Computed values

formula	case	functional	remark	energy with respect to surface-adsorbed N [eV]
interstitial N in the subsurface of Si-terminated IrSi(011)	with b < a < c, 5.1 N/nm² adsorbed layer (4 per cell), its most weakly bound atom at the lowest-energy site at depths up to 2.15 Å, the rest of the layer staying on the surface	rev-vdW-DF2	this method missed its lab check on pure metals; the layer reconstructs the surface, and other reconstructions may be lower; a whole plane shifted sideways, so it may depend on the slab's size; metastable, as a structure with another adatom moved lies lower; reference state: metastable, as a structure with two adatoms bonded lies lower	1.02